DFT results

Q: What does ωB97M-V/SMD//B3LYP-D4 give for the aqueous oxidation of the Si-H bond of SiH(SiH3)2-H (a cluster model of silicon) by H2O2 with HF (1 mol dm⁻³ preassociated etchant, 3 further water molecules treated explicitly, oxidation in one elementary step) (remark: this method missed its lab check)?
A: The Gibbs free energy of the reactant complex relative to the separated reactants at 25 °C is 28.5 kJ/mol and the product-complex free energy at 25 °C, referenced to the free reactants is -386.6 kJ/mol.

Q: What does r2SCAN give for H interstitial near the amorphous HfO2/amorphous SiO2 interface (5.5 Å inside a-HfO2 from interface 2, coordinated by 1 O (q = +2) or 3 Hf (q = -1)) (remark: one site in one model; one charge is only metastable; the glass itself may hold the carrier; the H stays a proton, with its electrons on the stack's own atoms; the same calculation in HSE06 missed its lab check)?
A: The ε(+1/0) − E_VBM, a-HfO2 is 5.10 eV.

Task: estimate the rev-vdW-DF2 result for the decomposition CHNH2* → CHNH* + H* over MnP-structured RhSi (011), Si termination, axes b < a < c (remark: not checked against measurements).
Answer: ΔE_rxn (species adsorbed separately) -0.15 eV

Task: estimate the HISS result for a substitutional Cu impurity at the Hf site (Cu_Hf) in ordered Hf0.5Zr0.5O2 (space group Pc) (total magnetic moment 3 μB for q = +2 and 4 μB for q = +1, metastable configuration at q = +2) (remark: the same atoms are lower as another defect; may be a broken-symmetry spin state; one charge is never the lowest (negative U); the spin is unsure; the carrier changes its orbital on the way; the host also self-traps holes; such barriers missed their lab check, and real ones can be far lower).
Answer: ΔEb for h⁺ capture (Marcus), initial charge state +1 0.04 eV